Computed values

Crystal	Symmetry	System	Theory	Remark	Result
selenious anhydride	P4_2/mbc, no. 135	+6.75% [110]/[001] shear strain	B3LYP	-	calculated Eg 5.33 eV
Pt3Nb2S8	P-3m1	-	PET-MAD-S 1.6+D3(BJ) (machine-learned potential)	without LO-TO splitting	highest optical phonon frequency at Γ 487 cm^-1
BaFePtO6	P-31c, no. 163	-	HSE06	-	magnetization M 0.22 Bohr magnetons per atom
monoclinic calcium pyroniobate	-	-	r²SCAN	without LO-TO splitting	highest optical phonon frequency at Γ 874 cm^-1
BaIrRhP2	I-4m2	-	r²SCAN	-	density of electronic states g(E) within roughly 0.2 eV on either side of the Fermi level 0.507 states/eV per atom; G_Hill 54.90 GPa; Young's modulus (Voigt–Reuss–Hill average) 140.0 GPa; c11 222.9 GPa; c12 96.58 GPa; c13 54.29 GPa
ScNiO3	Pnma, no. 62	AFM stacking of FM (010) layers	PBEsol	-	mean atomic volume 9.4 A^3/atom
ordered GaTe0.5Se0.5	P3m1, no. 156	P3m1 site ordering, fraction of unlike pairs = 0%	LDA	doubtful: it includes the strain energy of another functional's geometry	energy measured from that of the P-6m2 ordering with an unlike-pair fraction of 33% 0.221 meV atom⁻¹
ordered Ba0.75Sr0.25Mg	P4/mmm, no. 123	+3% [001] uniaxial strain, lateral dimensions fixed	HSE12s	-	calculated Eg 0.00 eV